{"compound": "SrHg2In2", "space_group": "No. 139", "method": "r2SCAN+rVV10", "net magnetic moment [μB per atom]": 0.00}
{"compound": "Mg3Zr5", "space_group": "Pmm2", "method": "r2SCAN", "surface energy of the lowest termination of the easiest face [J/m²]": 1.01, "work function of the lowest termination of the easiest face [eV]": 3.64}
{"compound": "HfZr2N4", "space_group": "No. 62", "method": "HSE06", "computed least direct gap [eV]": 1.98, "computed band gap with spin-orbit coupling [eV]": 1.98}
{"compound": "AgAsSe2", "space_group": "No. 166", "method": "r2SCAN", "computed band gap [eV]": 0.11, "measured": "AgAsSe2 (rocksalt (B1), Fm-3m): band gap = 0.9 eV"}
{"compound": "AgZn2InS4(102)", "space_group": "No. 82", "method": "r2SCAN", "surface energy [J/m²]": 0.50}
{"compound": "Pr4Cu3Bi8(101)", "space_group": "No. 111", "method": "r2SCAN", "surface energy [J/m²]": 0.73}
{"compound": "Y7Sn3C2", "space_group": "No. 139", "method": "r2SCAN+rVV10", "computed band gap [eV]": 0.00}
{"compound": "β-Al2TiO5", "space_group": "Cmcm", "method": "HSE06", "static dielectric constant": 14.5}
{"compound": "Mg3Al4Rh(HPO4)4(PO4)4·8H2O", "space_group": "P1", "method": "r2SCAN", "shear modulus [GPa]": 30, "Young's modulus [GPa]": 72}
{"compound": "Er2Mn2O7", "space_group": "Fd-3m", "method": "r2SCAN", "density [g/cm³]": 7.77, "energy above competing phases [meV/atom]": -88}
{"compound": "hexagonal Rb3Bi", "space_group": "P63/mmc", "system": "(10-11) surface", "method": "r2SCAN+rVV10", "surface energy [J/m²]": 0.25}
{"compound": "BaZr(AsO4)2(201)", "space_group": "No. 12", "method": "r2SCAN+rVV10", "ionization potential [eV]": 6.82}
{"compound": "ZrBr", "space_group": "No. 166", "method": "r2SCAN+rVV10", "elongation of the equilibrium shape": 1, "flatness of the equilibrium shape": 6.01, "share of the equilibrium shape on its main form of face [%]": 74, "mean surface energy of the equilibrium shape [J/m²]": 0.35, "formation energy of a 5 nm particle [eV per atom]": -1.069, "sphericity of the equilibrium shape": 0.58}
{"compound": "Li3Ni5O10", "space_group": "P1", "method": "r2SCAN+U", "volume [Å³ per atom]": 9.2}
{"compound": "Gd7TmV8F48", "space_group": "No. 225", "method": "r2SCAN+U", "volume [Å³ per atom]": 17.8}
{"compound": "cubic antiperovskite Sr3PbO", "method": "r2SCAN", "formation energy [eV per atom]": -1.67}
{"compound": "SrRuGe", "space_group": "No. 129", "method": "r2SCAN", "net magnetic moment [μB per atom]": 0.00}
{"compound": "AgCu2SbS4", "space_group": "I-42m", "method": "HSE06", "net magnetic moment [μB per atom]": 0.00}
{"compound": "LaAlTeO6", "space_group": "No. 163", "method": "r2SCAN", "density [g/cm³]": 5.54, "energy above competing phases [meV/atom]": -25, "cohesive energy [eV/atom]": 5.57}
{"compound": "Zr8C4O3", "space_group": "No. 12", "method": "PBEsol", "shear modulus [GPa]": 126, "Young's modulus [GPa]": 315}
{"compound": "Ba3Lu2O6", "space_group": "No. 139", "method": "G0W0 with spin-orbit coupling", "computed band gap [eV]": 4.11}
{"compound": "Y11FeF36", "space_group": "P1", "method": "HSE06", "computed band gap [eV]": 5.28}
{"compound": "BiScO4", "space_group": "Cmmm", "method": "HSE06", "computed least direct gap [eV]": 1.77}
{"compound": "gamma-Mg2GeO4", "method": "a search for surface states (r2SCAN)", "computed reach of empty surface states into the gap [eV]": 0.00, "computed reach of filled surface states into the gap [eV]": 1.47, "computed part of the gap that surface states fill [eV]": 1.47}